HSE06 run on Ca3Cu4Si2 (C2/m, #12), neutral Si-on-Cu antisite defect (next to 2 Cu and 1 Si), 27 atoms/cell finished: density of states within about 0.4 eV of the Fermi energy = 0.315 states/eV per atom
HSE06+D3(BJ) run on Ti3Se2 (I4/mmm), Cl substituting for Se, 1 in 10 finished: density of states within about 0.4 eV of the Fermi energy = 0.353 states/eV per atom